Computed values

Y2SiTe (I4_1/amd, No. 141) / r2SCAN / heat of formation -1.25 eV per atom
Cu3SiO4 (I-42m) / r2SCAN+U / heat of formation -1.48 eV per atom
IrNi3Si4 (Pm, No. 6) / r2SCAN / heat of formation -0.55 eV per atom
Ge7Si9 (P1, No. 1) / r2SCAN+rVV10 / heat of formation 0.01 eV per atom